{"compound": "the gas-phase dissociative electron attachment e⁻ + GaMe2(OAc) → GaMe(OAc) + CH3⁻", "method": "PBE0-D3(BJ)//ωB97X-D3(BJ)", "remark": "not checked against measurements", "thermodynamic threshold energy at 0 K [eV]": 3.31}
{"compound": "Si-Ge bond breaking by F⁻(aq) in SiGe modeled as a Si(GeH3)3-GeH3 cluster", "system": "3 further explicit waters, etchant at 1 mol/L, associative path", "method": "ωB97M-V/SMD//B3LYP-D4", "remark": "this method missed its lab check", "ΔEel(separated reactants → reactant complex) [kJ/mol]": -25.0, "electronic energy of the first transition state (Si-F bond formation) relative to the separated reactants [kJ/mol]": -0.4, "first-intermediate (adduct) electronic energy relative to the free reactants [kJ/mol]": -2.5, "Eel(INT2, bond cleaved, new group on the center) − Eel(separated reactants) [kJ/mol]": 23.2, "electronic energy of the third transition state relative to the separated reactants (Si-O forms and H transfer) [kJ/mol]": 57.3, "product complex (PC) electronic energy relative to infinitely separated reactants [kJ/mol]": -52.5}
{"compound": "K at the Σ7 (321)[-111] symmetric tilt grain boundary in fcc Au", "system": "one solute atom per 0.95 nm²", "method": "RPBE", "remark": "the same calculation in r2SCAN missed its lab check", "min E_seg vs. substitutional solute in bulk Au (E_seg < 0: segregation favored) [eV]": -0.94}
{"compound": "clean W(110) surface", "system": "iodoethane adsorbed, 1.13 nm² cell", "method": "r2SCAN+rVV10", "molecular adsorption energy, E(surface + molecule) − E(surface) − E(molecule) [eV]": -1.55}
{"compound": "the gas-phase reaction InCl3(PMe3) → InCl3 + PMe3", "method": "a collision-limit estimate on ωB97M-V//PBE0-D3(BJ)", "remark": "not checked against measurements", "maximum possible log10 k∞ at 200 °C, k∞ in s⁻¹": 2.3, "maximum possible log10 k∞ at 300 °C, k∞ in s⁻¹": 5.0, "maximum possible log10 k∞ at 400 °C, k∞ in s⁻¹": 6.9}
{"compound": "4H-SiC(0001), with one H on each top Si atom, after adsorbing 2.0 H per nm²", "system": "removal of one surface atom as SiH4(g), 0.98 nm² cell", "method": "RPBE//r2SCAN+rVV10", "remark": "not checked against measurements; a rebuilt layer, which a real surface needn't reach; an upper bound; on the hexagonally stacked one of this polytype's two terraces", "minimum removal energy over the sites sampled, any ligands coming from the surface [eV]": 4.76}
{"compound": "transition state in the aqueous cleavage of the Zr-O bond of ZrF3-OZr(OH)3 (a cluster model of ZrO2) by OH⁻", "system": "3 further explicit waters, etchant at 1 mol/L, hydrolysis; at this point: Zr-O breaks", "method": "B3LYP-D4/C-PCM", "length of the Zr–O bond to the leaving group [angstrom]": 3.413, "absolute value of the imaginary frequency [1/cm]": 58}
{"compound": "the gas-phase reaction Ta(SiMe3)F4 → TaF4 + SiMe3", "method": "a collision-limit estimate on PBE0-D3(BJ)", "remark": "not checked against measurements", "maximum possible log10 k∞ at 200 °C, k∞ in s⁻¹": -7.1, "maximum possible log10 k∞ at 300 °C, k∞ in s⁻¹": -2.6, "maximum possible log10 k∞ at 400 °C, k∞ in s⁻¹": 0.6}
{"compound": "amorphous SiO2 with 4.1 OH per nm²", "system": "reaction O-H* + Ru(tmm)(CO)3 → O-Ru(CO)3(tmm·H)* (Ru(tmm)(CO)3 = tricarbonyl(trimethylenemethane)ruthenium) at a full inhibitor layer of (tert-butyl)(dimethylamino)dimethylsilane (bound by SiMe2(tBu)(NMe2) + H* → SiC6H15* + C2H7N; 2.1 per nm²), less one molecule per cell,, 1.45 nm² cell", "method": "optB88-vdW//r2SCAN+rVV10", "remark": "not checked against measurements; one patch of a glass that a learned potential made; the slab has a lower form", "reaction energy from the separated reactants to the adsorbed products [eV]": -0.68}
{"compound": "ZrSiO4", "space_group": "I41/amd", "system": "interstitial Ar, with the pure elements as reservoirs", "method": "HSE06", "remark": "a lower state may be missing; the guest may have taken a host atom's site; not checked against measurements", "E_form at the VBM (q = +2) [eV]": 4.24}
{"compound": "gas-phase ion-pair formation e⁻ + InMe(AsH3) → InMe⁻ + AsH3⁺ + e⁻", "method": "r2SCAN-D4//ωB97X-D3(BJ)", "remark": "not checked against measurements", "thermodynamic threshold energy at 0 K [eV]": 9.55}
{"compound": "amorphous Hf2Si2O5N2", "system": "reaction Si-O + HF → Si-F + H-O of one molecule with one Si-O bond, at one 1.59 Å bond picked as typical, with the attacked Si bonded to 2 O and 2 N, and the leaving O to 1 Si and 1 Hf at an angle of 171° to the bond", "method": "PBE0-D3(BJ) on r2SCAN+rVV10 geometries", "remark": "barely checked against measurements; a learned potential made the glass; other bonds change too; probably about 0.2 eV too low, to judge by coupled cluster on molecules; the search is unsure in glasses with a metal; includes the molecule's move from another atom, where it may react more easily; the attacked bond doesn't fully break", "E_act with respect to the molecule's most favorable state next to the bond [eV]": 1.41}